First-principles data

[PBEsol ΔSCF on r2SCAN+rVV10 geometries] bare amorphous InGaZnO4, surface In atom (bonded to 4 O, and to N of the adsorbate; 1.1 Å below the adsorbate-free surface's top heavy atom) beside intact adsorbed Zr(NMe2)4, coverage 0.86 per nm² (remark: its lab check passed, but had no case like this; one small patch, and a learned potential made the glass; partly dissociated, with a bond stretched by over 18%): ΔEB(In 3d5/2) relative to the substrate line = -0.18 eV
[HSE06 ΔSCF on r2SCAN+rVV10 geometries] bare (110) face of InP, surface In atom (bonded to 3 P, and to Cl of the adsorbate; 0.4 Å below the adsorbate-free surface's top heavy atom; one of 2 alike) beside intact adsorbed HfCl4, 0.68 nm⁻² coverage (remark: its lab check passed, but had no case like this): ΔEB(In 3d5/2) relative to the substrate line = 0.07 eV
[PBEsol ΔSCF on r2SCAN+rVV10 geometries] silanol-terminated SiO2 (α-cristobalite, (101) face) with 4.9 single ≡Si–OH sites per nm², In atom (bonded to 3 C, and to O of the surface) of intact adsorbed InMe3, 0.61 nm⁻² coverage (remark: not checked against measurements): ΔCEBE(In 3d5/2) relative to In bonded to 3 C in gas-phase InMe3 = -1.04 eV
[PBEsol ΔSCF on r2SCAN+rVV10 geometries] bare GaN(10-10), In atom (in CH3In; bonded to C, and to N and Ga of the surface) of reacted InMe3 (split into CH3In (on Ga and N), CH3 (on N) and CH3 (on Ga)), coverage 1.01 per nm² (remark: not checked against measurements; other products may be lower): ΔCEBE(In 3d5/2) relative to In bonded to 3 C in gas-phase InMe3 = -0.62 eV
[HSE06 ΔSCF on r2SCAN+rVV10 geometries] fluorinated (111) surface of cubic bixbyite In2O3 with 3.4 bridging F atoms per nm², surface In atom (bonded to 5 O; 1.5 Å below the surface's top heavy atom; one of 6 alike) (remark: its lab check passed, but had no case like this): ΔEB(In 3d5/2) relative to the substrate line = 0.50 eV
[HSE06 ΔSCF on r2SCAN+rVV10 geometries] Si(100)(2×1) with 0.5 ML OH and 0.5 ML H paired on each dimer, with OH confined to one side of the row, In atom (bonded to 3 C, and to O of the surface) of intact adsorbed InMe3, 0.85 nm⁻² coverage (remark: not checked against measurements): ΔCEBE(In 3d5/2) relative to In bonded to 3 C in gas-phase InMe3 = -2.08 eV
[HSE06 ΔSCF on r2SCAN+rVV10 geometries] hydroxylated wurtzite ZnO(0001), with 5.6 bridging OH per nm², In atom (in C2H6In; bonded to 2 C, and to 2 O of the surface) of the adsorbed product of the step O-H* + InMe3 → O-InMe2* + CH4, coverage 0.92 per nm² (remark: not checked against measurements; the slab has an unscreened polarization field; the product may have lower forms): ΔCEBE(In 3d5/2) relative to In bonded to 3 C in gas-phase InMe3 = -3.14 eV
[r2SCAN ΔSCF on r2SCAN+rVV10 geometries] bare (10-10) face of AlN, In atom (in CH3In; bonded to C, and to 2 N of the surface) of reacted InMe3 (split into CH3In (on N) and 2 × CH3 (on Al)), 1.08 nm⁻² coverage (remark: not checked against measurements; other products may be lower): ΔCEBE(In 3d5/2) relative to In bonded to 3 C in gas-phase InMe3 = -0.23 eV, initial-state part of the In 3d5/2 shift (relative to In bonded to 3 C in gaseous InMe3) = 1.27 eV, final-state (screening) part of the In 3d5/2 shift (relative to In bonded to 3 C in gaseous InMe3) = -1.50 eV
[PBEsol ΔSCF on r2SCAN+rVV10 geometries] bare (110) face of In0.5Ga0.5As, surface In atom (bonded to 3 As; 0.7 Å below the surface's top heavy atom; one of 3 alike) (remark: its lab check passed, but had no case like this; the alloy is an ordered stand-in): ΔEB(In 3d5/2) relative to the substrate line = 0.31 eV
[PBEsol ΔSCF on r2SCAN+rVV10 geometries] β-Si3N4(0001) with 6.0 NH2 and 6.0 NH per nm², In atom (in C2H6In; bonded to 2 C, and to 2 N of the surface) of the adsorbed product of the step N-H* + InMe3 → N-InMe2* + CH4, coverage 0.67 per nm² (remark: not checked against measurements; the product may have lower forms): ΔCEBE(In 3d5/2) relative to In bonded to 3 C in gas-phase InMe3 = -2.82 eV
[RPBE ΔSCF on r2SCAN+rVV10 geometries] bare Rh(111), In atom (in ClIn; bonded to Cl, and to 3 Rh of the surface) of reacted InCl3 (split into ClIn (on Rh) and 2 × Cl (on Rh)), coverage 1.01 per nm² (remark: not checked against measurements; other products may be lower): In 3d5/2 chemical shift from indium bonded to 3 Cl in the free InCl3 molecule, vacuum-referenced by adding the adsorbate-free surface's work function = -4.20 eV
[RPBE ΔSCF on r2SCAN+rVV10 geometries] gaseous (3-dimethylaminopropyl)dimethylindium (InMe2(dmp)), In atom (bonded to 3 C and N), isolated molecule (remark: its lab check passed, but lacked some of these elements): ΔCEBE(In 3d5/2) relative to In bonded to 3 C in gas-phase InMe3 = -1.32 eV
[r2SCAN ΔSCF on r2SCAN+rVV10 geometries] pristine (001) facet of C54-type TiSi2, In atom (in C2H6In; bonded to 2 C, and to 2 Si and 2 Ti of the surface) of reacted InMe3 (split into C2H6In (on Si and Ti) and CH3 (on Si)), 0.64 nm⁻² coverage (remark: not checked against measurements; the thin slab distorts; the surface is metastable, as it has a lower form; other products may be lower): core-level In 3d5/2 binding-energy shift (relative to In bonded to 3 C in gaseous InMe3, after adding the adsorbate-free surface's work function) = -2.60 eV, initial-state part of the In 3d5/2 shift (relative to In bonded to 3 C in gaseous InMe3, after adding the adsorbate-free surface's work function) = 0.41 eV, final-state (screening) part of the In 3d5/2 shift (relative to In bonded to 3 C in gaseous InMe3, after adding the adsorbate-free surface's work function) = -3.01 eV
[r2SCAN ΔSCF on r2SCAN+rVV10 geometries] pristine Ir(111), In atom (in CH3In; bonded to C, and to 3 Ir of the surface) of reacted InMe3 (split into CH3In (on Ir) and 2 × CH3 (on Ir)), 0.98 nm⁻² coverage (remark: not checked against measurements; other products may be lower): core-level In 3d5/2 binding-energy shift (relative to In bonded to 3 C in gaseous InMe3, after adding the adsorbate-free surface's work function) = -1.15 eV, initial-state part of the In 3d5/2 shift (relative to In bonded to 3 C in gaseous InMe3, after adding the adsorbate-free surface's work function) = 1.91 eV, final-state (screening) part of the In 3d5/2 shift (relative to In bonded to 3 C in gaseous InMe3, after adding the adsorbate-free surface's work function) = -3.06 eV
[RPBE ΔSCF on r2SCAN+rVV10 geometries] pristine Ru(0001), In atom (in ClIn; bonded to Cl, and to 3 Ru of the surface) of reacted InCl3 (split into ClIn (on Ru) and 2 × Cl (on Ru)), 0.99 nm⁻² coverage (remark: not checked against measurements; other products may be lower): In 3d5/2 chemical shift from indium bonded to 3 Cl in the free InCl3 molecule, vacuum-referenced by adding the adsorbate-free surface's work function = -4.24 eV
[PBEsol ΔSCF on r2SCAN+rVV10 geometries] pristine Co(0001), In atom (in CH3In; bonded to C, and to 3 Co of the surface) of reacted InMe3 (split into CH3In (on Co) and 2 × CH3 (on Co)), 1.19 nm⁻² coverage (remark: not checked against measurements; other products may be lower): core-level In 3d5/2 binding-energy shift (relative to In bonded to 3 C in gaseous InMe3, after adding the adsorbate-free surface's work function) = -1.43 eV
[RPBE ΔSCF on r2SCAN+rVV10 geometries] pristine Al(111), In atom (in C2H6In; bonded to 2 C, and to 2 Al of the surface) of reacted InMe3 (split into C2H6In (on Al) and CH3 (on Al)), 0.91 nm⁻² coverage (remark: not checked against measurements; other products may be lower): core-level In 3d5/2 binding-energy shift (relative to In bonded to 3 C in gaseous InMe3, after adding the adsorbate-free surface's work function) = -2.62 eV
[r2SCAN ΔSCF on r2SCAN+rVV10 geometries] hydroxylated anatase TiO2(001) at a terminal OH coverage of 4.7 nm⁻², In atom (in C2H6In; bonded to 2 C, and to 2 O of the surface) of the adsorbed product of the step O-H* + InMe3 → O-InMe2* + CH4, 0.78 nm⁻² coverage (remark: not checked against measurements; the real surface's full reconstruction is left out; the product may have lower forms): ΔCEBE(In 3d5/2) relative to In bonded to 3 C in gas-phase InMe3 = -0.50 eV, initial-state part of the In 3d5/2 shift (relative to In bonded to 3 C in gaseous InMe3) = 0.69 eV, final-state (screening) part of the In 3d5/2 shift (relative to In bonded to 3 C in gaseous InMe3) = -1.19 eV
[PBEsol ΔSCF on r2SCAN+rVV10 geometries] gaseous isopropoxodimethylindium (InMe2(OiPr)), In atom (bonded to O and 2 C), isolated molecular species (remark: its lab check passed, but lacked some of these elements): ΔCEBE(In 3d5/2) relative to In bonded to 3 C in gas-phase InMe3 = 0.18 eV
[r2SCAN ΔSCF on r2SCAN+rVV10 geometries] bare (100) face of MgO, In atom (bonded to 3 C, and to O of the surface) of intact adsorbed InMe3, 0.71 nm⁻² coverage (remark: not checked against measurements): ΔCEBE(In 3d5/2) relative to In bonded to 3 C in gas-phase InMe3 = -2.02 eV, initial-state part of the In 3d5/2 shift (relative to In bonded to 3 C in gaseous InMe3) = -0.89 eV, final-state (screening) part of the In 3d5/2 shift (relative to In bonded to 3 C in gaseous InMe3) = -1.13 eV
[PBEsol ΔSCF on r2SCAN+rVV10 geometries] pristine Mo(110), In atom (in CH3In; bonded to C, and to 4 Mo of the surface) of reacted InMe3 (split into CH3In (on Mo) and 2 × CH3 (on Mo)), 0.89 nm⁻² coverage (remark: not checked against measurements; other products may be lower): core-level In 3d5/2 binding-energy shift (relative to In bonded to 3 C in gaseous InMe3, after adding the adsorbate-free surface's work function) = -2.24 eV